First-principles data

NiPtAu2 [P2/m, #10] | DFT (LDA) (remark: doubtful: it includes the strain energy of another functional's geometry) | formation energy referenced to the R-3m phases of PtAu and NiAu -2.958 meV/atom